Simulation summary

Task: estimate the optB88-vdW result for the (100) surface of Pd8As2P (space group C2/m) (6.7 Å film) (remark: doubtful: it includes the strain energy of another functional's geometry).
Answer: specific surface energy 1.21 J/m^2

Q: What does Stillinger-Weber (force field) give for the (11-20) surface of ZnSe (space group R3m) (10.0 Å film)?
A: The specific surface energy is 0.95 J/m^2.
Measurements on ZnSe (F-43m) find a surface energy of 0.6 J/m² ((110) face, fracture energy, fracture experiments).